formula & system & functional & remark & solute segregation energy, referenced to a substitutional site in bulk Al₃Sc (negative values favour segregation) [eV] \\
\hline
Ru substituting for Sc at the Σ5 (310)[001] symmetric tilt grain boundary in L12 Al3Sc & substituting for Sc 0.5 Å from the boundary plane, one solute atom per 1.06 nm² & r2SCAN & not checked against measurements; the solute relaxes over 1 Å off that site & -1.08 \\